Compound & System & Theory & Remark & log10 of the reactive uptake coefficient at 300 °C, excluding site blocking by the layer \\
\hline
the reaction Ru(chd)(CO)3* → Ru(cyclo[CH2CHCHCHCHCH])(CO)3* + H* on Ru(10-15) precovered with 5.9 CO per nm² & 1.69 nm² cell, chd: 1,3-cyclohexadiene & harmonic transition-state theory on rev-vdW-DF2 & this method missed its lab check on clean surfaces' barriers; the barrier may be far too high, as the path may not begin at the reactant's lowest pose; any barrier to entering the layer is left out & 0.0 \\